With optPBE-vdW, we obtain for a (010) film of Sc2Ni2Zn (about 8 Å thick (on the ordered crystal's own axes), with Co for the outermost Ni) an E_vac − EF of 4.01 eV.